Relaxed structures from a DFT study of Ge substituting for Cu at the coincidence interface of Al-terminated θ-CuAl2(001) with two sheets of graphene

They can include metastable forms and reference structures, such as a clean host or a free molecule. Learned potentials proposed many of the starting structures, and made any amorphous part.

A periodic cell (Al60C80Cu29Ge), relaxed in r2SCAN+rVV10 with the first 58 atoms held:
170
Lattice="5.9905 5.9905 0 -11.981 5.9905 0 -0.4196 -0.4196 19.7198" pbc="T T T"
C -1.664 1.918 14.944
C -3.055 2.309 14.935
C 0.729 2.502 14.941
C -0.66 2.914 14.92
C -5.859 3.106 14.927
C -7.25 3.51 14.918
C -1.061 4.307 14.917
C -2.451 4.716 14.936
C -7.655 4.902 14.927
C -9.041 5.315 14.938
C -0.06 5.302 14.94
C -5.254 5.507 14.93
C 3.722 5.499 14.941
C 2.335 5.91 14.925
C -2.864 6.102 14.932
C -4.254 6.506 14.918
C -9.45 6.704 14.92
C -10.842 7.105 14.925
C 1.934 7.302 14.92
C -8.452 7.706 14.935
C 0.545 7.71 14.938
C -4.659 7.897 14.932
C -6.044 8.309 14.936
C -2.257 8.504 14.942
C -8.843 9.097 14.944
C -6.454 9.7 14.917
C -7.846 10.1 14.92
C -5.459 10.701 14.94
C -1.261 0.516 14.996
C 1.737 3.51 14.996
C -3.456 3.708 14.985
C -4.858 4.113 14.963
C 1.332 4.911 14.953
C -6.648 5.902 14.963
C -11.84 6.102 14.953
C -0.46 6.701 14.998
C -1.862 7.109 14.981
C -7.053 7.305 14.985
C -3.652 8.898 14.981
C -4.059 10.301 14.998
Cu -1.098 0.675 17.244
Cu 1.895 3.673 17.244
Cu -3.961 3.789 17.232
Cu -6.971 6.799 17.232
Cu -0.973 6.787 17.231
Cu -3.974 9.788 17.231
Al -3.086 1.701 18.49
Al -6.033 2.825 18.484
Al -0.11 2.755 18.494
Al -7.935 4.728 18.484
Al -1.942 4.727 18.487
Al 3.975 4.66 18.494
Al -10.982 5.792 18.486
Al -4.933 5.828 18.483
Al 1.022 5.769 18.486
Al -9.06 7.675 18.49
Al -3.03 7.73 18.478
Al -6.034 8.819 18.487
Al 1.448 2.096 1.092
Al -1.549 3.217 1.082
Al -5.638 5.136 1.079
Al 0.338 5.119 1.091
Al -8.625 6.204 1.123
Al -2.651 6.241 1.084
Al 3.329 6.206 1.094
Al -4.536 8.146 1.124
Al 1.452 8.124 1.089
Al -7.538 9.208 1.089
Al -1.551 9.234 1.125
Al -5.628 11.095 1.125
Cu -0.601 1.161 2.276
Cu -3.599 4.186 2.265
Cu 2.394 4.154 2.272
Cu -6.584 7.172 2.294
Cu -0.605 7.179 2.275
Cu -3.59 10.168 2.365
Al -2.637 2.142 3.43
Al -5.638 3.225 3.442
Al 0.351 3.203 3.433
Al -1.557 5.141 3.43
Al 4.434 5.116 3.445
Al -4.54 6.226 3.447
Al 1.431 6.201 3.433
Al -8.64 8.109 3.449
Al -7.579 5.136 3.537
Al -10.553 6.18 3.526
Al -2.628 8.157 3.524
Al -5.596 9.204 3.537
Cu -3.59 4.17 4.639
Cu 2.384 4.174 4.645
Cu -0.627 1.192 4.655
Cu -6.592 7.17 4.681
Cu -0.578 7.152 4.657
Cu -3.596 10.162 4.893
Al -4.53 2.12 5.792
Al 1.431 2.14 5.801
Al -1.55 3.241 5.798
Al -5.627 5.117 5.793
Al 0.346 5.106 5.805
Al -2.638 6.202 5.799
Al 3.324 6.226 5.792
Al -7.561 9.221 5.795
Al -8.62 6.28 5.887
Al -4.568 8.053 5.892
Al -1.466 9.174 5.871
Al -5.728 11.15 5.867
Cu -0.632 1.215 7.096
Cu -3.593 4.161 7.075
Cu 2.388 4.186 7.08
Cu -0.575 7.131 7.102
Cu -6.598 7.168 7.149
Ge -3.6 10.157 7.544
Al -2.685 2.118 8.062
Al -5.536 3.106 8.138
Al 0.333 3.275 8.075
Al -7.217 5.054 8.114
Al -1.53 5.063 8.071
Al 4.328 5.247 8.141
Al -4.557 6.152 8.117
Al 1.487 6.238 8.064
Al -10.586 6.496 8.139
Al -2.62 7.817 8.136
Al -8.653 8.167 8.104
Al -5.982 9.283 8.116
C -0.164 1.41 11.616
C -1.556 1.815 11.618
C 0.84 2.413 11.619
C -4.356 2.608 11.62
C -5.75 3.013 11.617
C -1.96 3.208 11.62
C -3.353 3.612 11.62
C 0.435 3.806 11.62
C -0.957 4.211 11.623
C -6.154 4.406 11.623
C 2.831 4.405 11.614
C -7.546 4.81 11.616
C 1.439 4.809 11.615
C -3.757 5.004 11.619
C -5.151 5.409 11.619
C 3.835 5.409 11.614
C -10.346 5.604 11.615
C -1.362 5.603 11.618
C -11.741 6.008 11.616
C -2.755 6.008 11.622
C -7.951 6.204 11.618
C 1.035 6.203 11.614
C -9.344 6.608 11.623
C -0.358 6.608 11.616
C -5.555 6.803 11.617
C 3.43 6.802 11.62
C -6.947 7.207 11.619
C 2.039 7.207 11.622
C -3.159 7.4 11.621
C -4.551 7.805 11.62
C -9.748 8 11.624
C -0.762 7.999 11.614
C -2.156 8.404 11.613
C -7.351 8.599 11.619
C -8.746 9.003 11.618
C -4.955 9.198 11.615
C -6.348 9.603 11.621
C -2.56 9.797 11.613
C -3.951 10.201 11.614
C -6.752 10.995 11.62
Cu -1.039 0.726 19.614
Cu 1.953 3.726 19.608
Cu -4.002 3.768 19.596
Cu -6.995 6.763 19.611
Cu -1.009 6.768 19.607
Cu -3.998 9.754 19.631

A periodic cell (Al60C80Cu30), relaxed in r2SCAN+rVV10 with the first 58 atoms held:
170
Lattice="5.9905 5.9905 0 -11.981 5.9905 0 -0.4196 -0.4196 19.7198" pbc="T T T"
C -1.664 1.918 14.944
C -3.055 2.309 14.935
C 0.729 2.502 14.941
C -0.66 2.914 14.92
C -5.859 3.106 14.927
C -7.25 3.51 14.918
C -1.061 4.307 14.917
C -2.451 4.716 14.936
C -7.655 4.902 14.927
C -9.041 5.315 14.938
C -0.06 5.302 14.94
C -5.254 5.507 14.93
C 3.722 5.499 14.941
C 2.335 5.91 14.925
C -2.864 6.102 14.932
C -4.254 6.506 14.918
C -9.45 6.704 14.92
C -10.842 7.105 14.925
C 1.934 7.302 14.92
C -8.452 7.706 14.935
C 0.545 7.71 14.938
C -4.659 7.897 14.932
C -6.044 8.309 14.936
C -2.257 8.504 14.942
C -8.843 9.097 14.944
C -6.454 9.7 14.917
C -7.846 10.1 14.92
C -5.459 10.701 14.94
C -1.261 0.516 14.996
C 1.737 3.51 14.996
C -3.456 3.708 14.985
C -4.858 4.113 14.963
C 1.332 4.911 14.953
C -6.648 5.902 14.963
C -11.84 6.102 14.953
C -0.46 6.701 14.998
C -1.862 7.109 14.981
C -7.053 7.305 14.985
C -3.652 8.898 14.981
C -4.059 10.301 14.998
Cu -1.098 0.675 17.244
Cu 1.895 3.673 17.244
Cu -3.961 3.789 17.232
Cu -6.971 6.799 17.232
Cu -0.973 6.787 17.231
Cu -3.974 9.788 17.231
Al -3.086 1.701 18.49
Al -6.033 2.825 18.484
Al -0.11 2.755 18.494
Al -7.935 4.728 18.484
Al -1.942 4.727 18.487
Al 3.975 4.66 18.494
Al -10.982 5.792 18.486
Al -4.933 5.828 18.483
Al 1.022 5.769 18.486
Al -9.06 7.675 18.49
Al -3.03 7.73 18.478
Al -6.034 8.819 18.487
Al 1.436 2.11 1.11
Al -1.547 3.216 1.1
Al -5.63 5.134 1.089
Al 0.341 5.121 1.11
Al -8.628 6.228 1.099
Al -2.636 6.229 1.102
Al 3.328 6.206 1.11
Al -4.53 8.124 1.099
Al 1.458 8.125 1.102
Al -7.543 9.212 1.099
Al -1.532 9.225 1.107
Al -5.643 11.104 1.107
Cu -0.609 1.17 2.295
Cu -3.588 4.179 2.288
Cu 2.389 4.163 2.298
Cu -6.582 7.173 2.285
Cu -0.59 7.173 2.291
Cu -3.587 10.17 2.286
Al -2.631 2.144 3.476
Al -5.619 3.211 3.478
Al 0.362 3.203 3.485
Al -7.546 5.142 3.473
Al -1.558 5.142 3.479
Al 4.422 5.134 3.485
Al -10.548 6.205 3.472
Al -4.554 6.207 3.47
Al 1.435 6.202 3.48
Al -8.618 8.133 3.476
Al -2.624 8.135 3.47
Al -5.621 9.203 3.472
Cu -0.598 1.175 4.69
Cu -3.591 4.177 4.685
Cu 2.396 4.172 4.696
Cu -6.587 7.172 4.682
Cu -0.596 7.171 4.689
Cu -3.589 10.164 4.679
Al -4.536 2.129 5.847
Al -1.54 3.228 5.841
Al -5.644 5.123 5.838
Al -8.638 6.223 5.838
Al -2.645 6.223 5.846
Al -4.537 8.115 5.837
Al -7.532 9.217 5.847
Al -1.538 9.219 5.84
Al -5.642 11.106 5.837
Al 1.45 2.125 5.852
Al 0.348 5.124 5.852
Al 3.345 6.222 5.854
Cu -0.594 1.179 7.14
Cu -3.595 4.177 7.135
Cu -6.591 7.17 7.133
Cu -0.596 7.171 7.141
Cu -3.589 10.161 7.123
Cu 2.402 4.177 7.15
Al -2.662 2.114 8.102
Al -5.676 3.261 8.093
Al 0.319 3.258 8.099
Al -7.517 5.102 8.096
Al -1.52 5.097 8.098
Al 4.494 5.085 8.094
Al -10.506 6.229 8.098
Al -4.517 6.251 8.092
Al 1.49 6.265 8.097
Al -8.676 8.078 8.091
Al -2.677 8.09 8.092
Al -5.649 9.231 8.1
C -0.281 1.366 11.613
C -1.673 1.77 11.615
C 0.723 2.369 11.614
C -4.473 2.565 11.616
C -5.867 2.969 11.614
C -2.077 3.164 11.615
C -3.47 3.568 11.615
C 0.318 3.763 11.616
C -1.074 4.167 11.619
C -6.271 4.362 11.62
C 2.714 4.362 11.612
C -7.663 4.766 11.615
C 1.322 4.766 11.613
C -3.875 4.961 11.615
C -5.268 5.365 11.616
C 3.718 5.365 11.614
C -10.464 5.56 11.613
C -1.479 5.56 11.613
C -11.858 5.964 11.614
C -2.872 5.964 11.617
C -8.068 6.16 11.615
C 0.918 6.16 11.612
C -9.461 6.564 11.619
C -0.475 6.564 11.613
C -5.672 6.759 11.615
C 3.313 6.758 11.619
C -7.065 7.163 11.615
C 1.921 7.163 11.619
C -3.277 7.357 11.62
C -4.668 7.761 11.618
C -9.865 7.956 11.619
C -0.879 7.956 11.612
C -2.273 8.36 11.612
C -7.469 8.556 11.615
C -8.863 8.96 11.614
C -5.073 9.154 11.613
C -6.466 9.559 11.618
C -2.677 9.754 11.612
C -4.069 10.158 11.613
C -6.87 10.951 11.617
Cu -1.042 0.731 19.618
Cu 1.951 3.73 19.62
Cu -3.998 3.766 19.608
Cu -6.995 6.763 19.606
Cu -1.005 6.763 19.612
Cu -3.997 9.755 19.61

A periodic cell (Al60C80Cu29Ge), relaxed in r2SCAN+rVV10 with the first 58 atoms held:
170
Lattice="5.9905 5.9905 0 -11.981 5.9905 0 -0.4196 -0.4196 19.7198" pbc="T T T"
C -1.664 1.918 14.944
C -3.055 2.309 14.935
C 0.729 2.502 14.941
C -0.66 2.914 14.92
C -5.859 3.106 14.927
C -7.25 3.51 14.918
C -1.061 4.307 14.917
C -2.451 4.716 14.936
C -7.655 4.902 14.927
C -9.041 5.315 14.938
C -0.06 5.302 14.94
C -5.254 5.507 14.93
C 3.722 5.499 14.941
C 2.335 5.91 14.925
C -2.864 6.102 14.932
C -4.254 6.506 14.918
C -9.45 6.704 14.92
C -10.842 7.105 14.925
C 1.934 7.302 14.92
C -8.452 7.706 14.935
C 0.545 7.71 14.938
C -4.659 7.897 14.932
C -6.044 8.309 14.936
C -2.257 8.504 14.942
C -8.843 9.097 14.944
C -6.454 9.7 14.917
C -7.846 10.1 14.92
C -5.459 10.701 14.94
C -1.261 0.516 14.996
C 1.737 3.51 14.996
C -3.456 3.708 14.985
C -4.858 4.113 14.963
C 1.332 4.911 14.953
C -6.648 5.902 14.963
C -11.84 6.102 14.953
C -0.46 6.701 14.998
C -1.862 7.109 14.981
C -7.053 7.305 14.985
C -3.652 8.898 14.981
C -4.059 10.301 14.998
Cu -1.098 0.675 17.244
Cu 1.895 3.673 17.244
Cu -3.961 3.789 17.232
Cu -6.971 6.799 17.232
Cu -0.973 6.787 17.231
Cu -3.974 9.788 17.231
Al -3.086 1.701 18.49
Al -6.033 2.825 18.484
Al -0.11 2.755 18.494
Al -7.935 4.728 18.484
Al -1.942 4.727 18.487
Al 3.975 4.66 18.494
Al -10.982 5.792 18.486
Al -4.933 5.828 18.483
Al 1.022 5.769 18.486
Al -9.06 7.675 18.49
Al -3.03 7.73 18.478
Al -6.034 8.819 18.487
Al 1.416 2.113 1.133
Al -1.539 3.2 1.12
Al -5.632 5.134 1.071
Al 0.345 5.114 1.101
Al -8.638 6.239 1.081
Al -2.635 6.226 1.089
Al 3.349 6.202 1.133
Al -4.532 8.13 1.089
Al 1.468 8.112 1.083
Al -7.546 9.22 1.092
Al -1.529 9.227 1.088
Al -5.651 11.121 1.129
Cu -3.581 4.168 2.271
Cu 2.389 4.163 2.308
Cu -6.591 7.182 2.265
Cu -0.582 7.166 2.269
Cu -3.594 10.182 2.274
Cu -0.607 1.171 2.37
Al -5.622 3.219 3.431
Al -7.545 5.137 3.43
Al -1.541 5.125 3.44
Al -4.556 6.209 3.425
Al -2.622 8.136 3.427
Al -5.635 9.219 3.44
Al -2.608 2.141 3.529
Al 0.361 3.174 3.548
Al 4.424 5.163 3.546
Al -10.573 6.207 3.53
Al 1.456 6.221 3.456
Al -8.64 8.113 3.455
Cu -6.582 7.167 4.639
Cu -0.6 7.177 4.643
Cu -3.609 4.199 4.651
Cu 2.395 4.173 4.697
Cu -3.57 10.143 4.654
Cu -0.598 1.176 4.901
Al -4.555 2.138 5.8
Al -5.657 5.126 5.794
Al 0.343 5.143 5.804
Al -8.617 6.214 5.8
Al -2.65 6.235 5.79
Al -4.533 8.106 5.79
Al -7.529 9.199 5.8
Al -1.523 9.217 5.801
Al 1.505 2.151 5.908
Al -1.586 3.308 5.869
Al 3.289 6.197 5.907
Al -5.596 11.029 5.871
Cu -3.631 4.205 7.09
Cu -6.575 7.17 7.074
Cu -0.61 7.175 7.078
Cu -3.549 10.137 7.093
Cu 2.401 4.177 7.171
Ge -0.597 1.182 7.561
Al -2.931 2.182 8.147
Al -5.693 3.244 8.068
Al 0.279 3.567 8.13
Al 4.529 4.781 8.126
Al -7.475 5.11 8.067
Al -1.676 5.238 8.145
Al -10.243 6.17 8.147
Al 1.397 6.236 8.115
Al -4.532 6.255 8.057
Al -8.582 8.107 8.114
Al -2.664 8.074 8.052
Al -5.5 9.098 8.151
C -1.173 0.67 11.611
C -2.565 1.073 11.611
C 1.222 1.271 11.608
C -0.17 1.674 11.609
C 2.225 2.273 11.611
C -2.97 2.467 11.605
C -4.364 2.872 11.608
C -0.574 3.066 11.609
C -1.967 3.47 11.606
C -7.163 3.666 11.625
C 1.822 3.666 11.615
C -8.556 4.069 11.618
C 0.429 4.07 11.613
C -4.768 4.265 11.618
C 4.218 4.264 11.611
C -6.16 4.669 11.627
C 2.826 4.669 11.613
C -2.372 4.863 11.604
C -3.765 5.268 11.614
C 5.222 5.268 11.609
C -8.96 5.462 11.608
C 0.025 5.463 11.612
C -10.354 5.868 11.602
C -1.367 5.867 11.607
C -6.564 6.061 11.62
C 2.422 6.061 11.611
C -7.957 6.465 11.611
C 1.029 6.466 11.607
C -4.168 6.661 11.619
C -5.561 7.064 11.616
C -1.772 7.261 11.618
C -3.165 7.664 11.622
C -8.362 7.859 11.608
C 0.623 7.86 11.61
C -0.769 8.264 11.618
C -5.966 8.457 11.607
C -7.358 8.862 11.61
C -3.568 9.057 11.617
C -4.962 9.461 11.605
C -5.366 10.855 11.607
Cu -1.04 0.732 19.639
Cu 1.95 3.729 19.628
Cu -3.994 3.764 19.603
Cu -6.996 6.768 19.595
Cu -1.003 6.76 19.6
Cu -4.001 9.758 19.607

A slab (Al60C80Cu29Ge), relaxed in r2SCAN+rVV10 with the first 58 atoms held:
170
Lattice="5.9905 5.9905 0 -11.981 5.9905 0 0 0 29.23" pbc="T T F"
C -1.664 1.918 9.841
C -3.055 2.309 9.832
C 0.729 2.502 9.838
C -0.66 2.914 9.816
C -5.859 3.106 9.823
C -1.061 4.307 9.814
C -2.451 4.716 9.832
C -7.655 4.902 9.823
C 1.332 4.911 9.85
C -9.041 5.315 9.835
C -0.06 5.302 9.836
C -5.254 5.507 9.826
C 3.722 5.499 9.838
C 2.335 5.91 9.822
C -11.84 6.102 9.85
C -2.864 6.102 9.829
C -4.254 6.506 9.815
C -9.45 6.704 9.817
C -10.842 7.105 9.822
C 1.934 7.302 9.817
C -8.452 7.706 9.832
C 0.545 7.71 9.835
C -4.659 7.897 9.829
C -6.044 8.309 9.832
C -2.257 8.504 9.838
C -8.843 9.097 9.841
C -1.26 9.5 9.814
C -6.454 9.7 9.814
C -7.846 10.1 9.816
C -5.459 10.701 9.836
C 1.737 3.51 9.893
C -3.456 3.708 9.882
C -4.858 4.113 9.86
C -6.648 5.902 9.86
C 4.729 6.506 9.893
C -0.46 6.701 9.895
C -1.862 7.109 9.878
C -7.053 7.305 9.882
C -3.652 8.898 9.878
C -4.059 10.301 9.895
Cu -1.098 0.675 12.141
Cu 1.895 3.673 12.141
Cu -3.961 3.789 12.129
Cu -6.971 6.799 12.129
Cu -0.973 6.787 12.128
Cu -3.974 9.788 12.128
Al -3.086 1.701 13.387
Al -0.11 2.755 13.391
Al -7.935 4.728 13.38
Al -1.942 4.727 13.384
Al 3.975 4.66 13.391
Al -10.982 5.792 13.383
Al -4.933 5.828 13.38
Al 1.022 5.769 13.383
Al -9.06 7.675 13.387
Al -3.03 7.73 13.375
Al -6.034 8.819 13.384
Al -0.043 8.815 13.38
C -0.299 1.496 6.485
C -3.099 2.291 6.484
C -4.492 2.694 6.485
C -0.703 2.889 6.484
C -2.096 3.293 6.484
C 1.693 3.488 6.486
C 0.3 3.892 6.485
C -4.896 4.088 6.485
C -6.29 4.491 6.485
C 2.696 4.491 6.485
C -2.5 4.687 6.485
C -3.893 5.09 6.485
C -9.09 5.286 6.484
C -0.104 5.286 6.485
C -10.483 5.689 6.484
C -1.497 5.689 6.485
C -6.694 5.885 6.485
C 2.292 5.885 6.484
C -8.087 6.288 6.484
C 0.899 6.288 6.484
C -4.297 6.484 6.485
C 4.688 6.484 6.486
C -5.691 6.887 6.485
C 3.295 6.887 6.485
C -10.887 7.083 6.484
C -1.901 7.083 6.487
C -3.295 7.486 6.486
C -8.491 7.682 6.484
C 0.495 7.682 6.485
C -9.884 8.085 6.485
C -0.898 8.085 6.485
C -6.094 8.281 6.485
C -7.488 8.684 6.484
C -3.698 8.88 6.486
C -5.092 9.284 6.485
C -1.302 9.479 6.484
C -2.695 9.883 6.485
C -7.892 10.078 6.484
C -5.495 10.677 6.485
C -6.889 11.081 6.485
Cu -1.04 0.732 14.539
Cu 1.951 3.729 14.527
Cu -3.994 3.764 14.505
Cu -6.996 6.768 14.498
Cu -1.003 6.759 14.503
Cu -4 9.758 14.509
Al 0.997 1.692 15.745
Al -1.962 2.781 15.734
Al -6.05 4.715 15.684
Al -0.074 4.694 15.716
Al -9.055 5.819 15.696
Al -3.052 5.806 15.706
Al 2.929 5.784 15.745
Al -4.953 7.71 15.705
Al 1.046 7.693 15.698
Al -7.966 8.8 15.707
Al -1.95 8.806 15.701
Al -6.066 10.7 15.741
Cu -4.003 3.748 16.897
Cu 1.97 3.743 16.928
Cu -1.002 6.746 16.896
Cu -7.011 6.761 16.892
Cu -4.011 9.761 16.9
Cu -1.026 0.751 16.989
Al -4.978 5.789 18.049
Al -3.039 7.714 18.05
Al -3.028 1.721 18.147
Al -7.964 4.717 18.056
Al -1.965 4.705 18.064
Al -10.993 5.787 18.147
Al 1.034 5.8 18.077
Al -9.057 7.692 18.076
Al -6.05 8.798 18.063
Al -0.052 8.788 18.057
Al -0.059 2.759 18.16
Al 4.004 4.737 18.158
Cu -4.03 3.777 19.278
Cu 1.975 3.752 19.316
Cu -7.003 6.748 19.27
Cu -1.018 6.754 19.274
Cu -3.988 9.724 19.282
Cu -1.018 0.756 19.513
Al -6.076 4.707 20.433
Al -0.078 4.718 20.439
Al -9.034 5.792 20.44
Al -3.068 5.814 20.428
Al -4.953 7.685 20.426
Al 1.013 7.71 20.441
Al -7.948 8.782 20.435
Al -1.945 8.794 20.44
Al 1.086 1.726 20.528
Al -2.012 2.88 20.502
Al 2.868 5.782 20.525
Al -6.01 10.616 20.503
Cu -4.053 3.785 21.718
Cu -6.997 6.75 21.705
Cu -1.027 6.751 21.711
Cu -3.968 9.716 21.721
Cu 1.98 3.756 21.781
Ge -1.016 0.76 22.16
Al -7.898 4.691 22.708
Al -4.955 5.834 22.693
Al 0.989 5.811 22.739
Al -9.009 7.692 22.739
Al -3.081 7.655 22.688
Al -0.122 8.812 22.708
Al -3.34 1.769 22.787
Al -0.123 3.128 22.763
Al 4.087 4.38 22.76
Al -2.085 4.801 22.767
Al -10.67 5.745 22.784
Al -5.934 8.694 22.769
